| formula | case | functional | restoring force F acting on the recoiling H atom at 2.07 fs [eV/Å] | restoring force F acting on the recoiling H atom at 4.78 fs [eV/Å] | restoring force F acting on the recoiling H atom at 8.86 fs [eV/Å] | restoring force F acting on the recoiling H atom at 14.74 fs [eV/Å] |
|---|---|---|---|---|---|---|
| H-terminated Si(110) with an additional 9.6 H per nm² | recoil ejection of H from the surface, outermost H coordinated to 1 Si of the surface, one run after a 3.933 eV kick straight out along the normal, lateral cell area 1.25 nm², 0 K | r²SCAN molecular dynamics | 3.07 | 2.57 | 0.85 | 0.36 |